{"compound": "monoclinic Zr₉S₂(10-1) surface", "space_group": "P2₁/c", "method": "r²SCAN", "surface energy [J/m2]": 1.68}
{"compound": "tetragonal LaThRu₂As₂O₂(114) surface", "space_group": "P4mm", "method": "r²SCAN", "surface energy [J/m2]": 1.35}
{"compound": "orthorhombic Ta₅W₄B₂(061) surface", "space_group": "Cmmm", "method": "r²SCAN", "surface energy [J/m2]": 3.65}
{"compound": "triclinic Sn(C₂H₆)(HF)₂F₂·2H₂O(100) surface", "space_group": "P1", "method": "r2SCAN+rVV10", "remark": "perhaps lowered by a distortion", "surface energy [J/m2]": 0.18}
{"compound": "Cs3Bi2V3O12", "space_group": "R3c", "system": "(10-17) surface", "method": "r²SCAN", "remark": "perhaps lowered by a distortion", "surface energy [J/m2]": 0.18}
{"compound": "DyNi3Al9", "space_group": "R32", "system": "(01-12) surface, no spin", "method": "r²SCAN", "surface energy [J/m2]": 1.81}
{"compound": "Ra2GeO4", "space_group": "Pnma", "system": "(101) surface", "method": "r²SCAN", "surface energy [J/m2]": 0.71}
{"compound": "cubic MnCo₇(110) surface", "space_group": "Im-3m", "method": "r²SCAN", "surface energy [J/m2]": 2.42}
{"compound": "monoclinic Cs₄PrDy₂BiS₈(100) surface", "space_group": "C2/m", "method": "r²SCAN", "surface energy [J/m2]": 0.33}
{"compound": "monoclinic Cu₅Ga₃Al₂Se₉S(11-2) surface", "space_group": "C2", "method": "r²SCAN", "surface energy [J/m2]": 0.46}
{"compound": "rhombohedral Y₄In₃Te₉(0001) surface", "space_group": "R-3m", "method": "r2SCAN+rVV10", "surface energy [J/m2]": 0.14}
{"compound": "tetragonal thorium disulfide(211) surface", "space_group": "P4/nmm", "method": "r2SCAN+rVV10", "surface energy [J/m2]": 0.63}
{"compound": "orthorhombic lithium chromium oxide(101) surface", "space_group": "Pnma", "method": "r²SCAN", "surface energy [J/m2]": 1.19}
{"compound": "TlCd4O4", "space_group": "I4/m", "system": "(321) surface", "method": "GGA-PBEsol", "surface energy [J/m2]": 0.48}
{"compound": "rhombohedral RhPS(21-31) surface", "space_group": "R3", "method": "r2SCAN+rVV10", "remark": "may be polar", "surface energy [J/m2]": 1.82}
{"compound": "monoclinic Cs₂HgZn₂SiTe₆(110) surface", "space_group": "C2/c", "method": "r2SCAN+rVV10", "surface energy [J/m2]": 0.27}
{"compound": "monoclinic lanthanum gallium garnet(100) surface", "space_group": "C2", "method": "r²SCAN", "surface energy [J/m2]": 1.36}
{"compound": "monoclinic Ga₂OF₄(11-1) surface", "space_group": "Cc", "method": "GGA-PBEsol", "surface energy [J/m2]": 0.64}
{"compound": "orthorhombic dysprosium cobaltite(121) surface", "space_group": "Pnma", "system": "spin-unpolarized", "method": "r2SCAN+U", "surface energy [J/m2]": 1.82}
{"compound": "In3O4", "space_group": "Fd-3m", "system": "(100) surface", "method": "r2SCAN+rVV10", "surface energy [J/m2]": 0.71}
{"compound": "tetragonal Ba₂Pd(310) surface", "space_group": "P4₂/mnm", "method": "r²SCAN", "surface energy [J/m2]": 0.54}
{"compound": "monoclinic Zn₃Be₂S₅(301) surface", "space_group": "P2₁", "method": "r²SCAN", "surface energy [J/m2]": 0.53}
{"compound": "AgBr2", "space_group": "P4/nmm", "system": "(110) surface", "method": "r2SCAN+rVV10", "surface energy [J/m2]": 0.15}
{"compound": "orthorhombic CdSc₂O₄(100) surface", "space_group": "Pnma", "method": "r²SCAN", "surface energy [J/m2]": 1.14}
{"compound": "orthorhombic TlFeO₃(121) surface", "space_group": "Pnma", "method": "r2SCAN+U", "surface energy [J/m2]": 1.02}
{"compound": "triclinic nitrogen trifluoride(001) surface", "space_group": "P-1", "method": "r2SCAN+rVV10", "surface energy [J/m2]": 0.09}
{"compound": "monoclinic In₁₆O₁₇(112) surface", "space_group": "Cm", "method": "r²SCAN", "surface energy [J/m2]": 0.66}
{"compound": "hexagonal Y₂ZrNb₂B₁₀(10-15) surface", "space_group": "P6mm", "method": "r²SCAN", "surface energy [J/m2]": 2.54}
{"compound": "monoclinic PbTb₅Te₅(001) surface", "space_group": "C2/m", "method": "r2SCAN+rVV10", "surface energy [J/m2]": 0.74}
{"compound": "half-Heusler TiFeSb(111) surface", "method": "r²SCAN", "surface energy [J/m2]": 1.65}
{"compound": "cubic CoNi₃Si₈(221) surface", "space_group": "Pm-3m", "system": "spin-unpolarized", "method": "r²SCAN", "surface energy [J/m2]": 1.49}
{"compound": "hexagonal barium germanate(20-21) surface", "space_group": "P6₃cm", "method": "r²SCAN", "surface energy [J/m2]": 0.82}